Simulation summary

| formula | symmetry | system | method | remark | result |
|---|---|---|---|---|---|
| beta-Si₃N₄ | - | (C_{N} + Oᵢ) complex, in its lowest form at each charge | DFT (r2SCAN) | not checked against measurements | relaxation volume (charge +1, Fermi level at the valence band top) 12.9 Å³; relaxation volume (charge +1, Fermi level at the conduction band bottom) 15.2 Å³; slope of the formation energy with tensile biaxial strain in the (001) plane (charge +1, Fermi level at the valence band top) -494 meV/%; slope of the formation energy with tensile strain under uniaxial stress along [100] (charge +1, Fermi level at the valence band top, minimum over orientations) -183 meV/%; slope of the formation energy with tensile strain under uniaxial stress along [100] (charge +1, Fermi level at the valence band top, maximum over orientations) -103 meV/% |
| HNMe2 adsorbed on bare AlN(10-10) | - | coverage 1.08 per nm², intact | r2SCAN+rVV10 | not checked against measurements | adsorption energy (negative if bound) -2.27 eV |
| trisilylamine adsorbed on amorphous HfO2 with 6.7 OH per nm² | - | coverage 0.84 per nm², intact | RPBE-D3//r2SCAN+rVV10 | not checked against measurements; one small patch, and a learned potential made the glass | adsorption energy (negative if bound) -0.84 eV |
| TiAl | P4/mmm | free-standing 0.92 nm thick (111) film, indices of the four-atom cell, 4 atomic layers | DFT (r2SCAN) | magnetic here, unlike the bulk, perhaps spuriously | relaxed interlayer spacing (layers 1 and 2 from the top) 2.305 Å; relaxed interlayer spacing (layers 2 and 3 from the top) 2.321 Å; relaxed interlayer spacing (layers 3 and 4 from the top) 2.305 Å |
| amorphous SiO₂ after drying, with 1.4 free OH/nm² and exposed, strained Si centers | - | Hf atom (in C6H16HfN2; bonded to 2 N, and to 3 O of the surface) of reacted Hf(NEtMe)4 (split into C6H16HfN2 (on O and Si) and 2 × C3H8N (on Si)), coverage 0.69 per nm² | r2SCAN on r2SCAN+rVV10 geometries | one small patch, and a learned potential made the glass; the surface is metastable, as it has a lower form; other products may be lower | Bader charge of Hf (ground state) 2.51 e; Bader charge of Hf (with the core hole, counting its charge) 2.60 e; adsorbate's gain of Bader electrons with the core hole (which overstates the charge transfer) 0.44 |
| corundum (Al₂O₃) | - | (C_{O} + N_{O}) complex, charge +1, spin 1, about C1 symmetry, nucleus: O with 4 Al at 1.84 to 2.00 Å, 2.74 Å from the atom with the most spin | hybrid DFT (HSE06) | the ground state is unsure | isotropic ¹⁷O hyperfine coupling a -9.12 MHz; axial ¹⁷O hyperfine coupling b (A∥ = a + 2b) -2.93 MHz; quadrupole coupling eQVzz/h of ¹⁷O 2.41 MHz; field-gradient asymmetry η 0.30; net spin on the atom (in its Voronoi cell) 0.033 electrons; net s spin on the atom (in its PAW sphere) 0.002 electrons |
| wurtzite ZnO | - | point defect Pt_{Zn}, charge +1, spin 1/2, about Cs symmetry, nucleus: Zn with 4 O at 1.96 to 2.01 Å, 3.05 Å from the atom with the most spin, mean of 2 alike | DD-PBE0 on HSE06 geometries | - | quadrupole coupling eQVzz/h of ⁶⁷Zn 7.79 MHz; net spin on the atom (in its Voronoi cell) 0.010 electrons |
| reaction [Cu(C₂H₄NO₂)(H₂O)](aq) ⇌ [Cu(C₂H₄NO₂)(OH)]⁻(aq) + H⁺(aq) | - | ligand, in any protonation state: glycinate | PBE0-D3(BJ)/SMD//B3LYP-D4 with no outer waters and a literature proton hydration energy | the same calculation in ωB97M-V/SMD missed its lab check; the method's mean absolute error on like measurements is 4.1 log units | pKa at 25 °C 12.0 |